single Ni adatom on hydroxylated monoclinic HfO2(-111), with 2.3 terminal OH and 2.3 bridging OH per nm², unreacted with the surface | rev-vdW-DF2 (remark: the same calculation in r2SCAN+rVV10 missed its lab check; the program warned about an electronic state) | E$_b$ = E$_{slab}$ + E$_{atom}$ − E$_{slab}$+atom: 2.98 eV